interstitial H near the interface of HfO2/SiO2 on Si(001), 4.8 Å into the amorphous HfO2 from interface 2, the first interface of SiO2 with HfO2, bonded to 1 O at charge +1, bonded to 3 Hf at charge -1 by TASK (remark: one site in one model; one charge is only metastable; the H stays a proton, with its electrons on the stack's own atoms; the same calculation in HSE06 missed its lab check) => ε(+1/0) − E_VBM, Si 1.28 eV, ε(0/-1) − E_VBM, Si -1.70 eV